DFT results

Crystal & Symmetry & Case & Method & Remark & Result \\
\hline
individual Ir atom on the (100) surface of Cu & - & without surface reaction & DFT-PBEsol & the same calculation in r2SCAN+rVV10 missed its lab check & energy released on adsorbing a free atom from vacuum (positive if exothermic) 5.74 eV \\
α-quartz SiO2 & P3221 & Pt on Si's site, net spin 1 μB at charge -1 and 0 μB at charge -2, in a metastable form at charge -2 & DFT-r2SCAN & such barriers missed their lab check, and real ones can be far lower & ΔE_b for electron capture, q = -1 (classical, from potential energy curves along the configuration coordinate) 0.17 eV; Marcus barrier height for electron trapping at the defect with charge -1 0.18 eV \\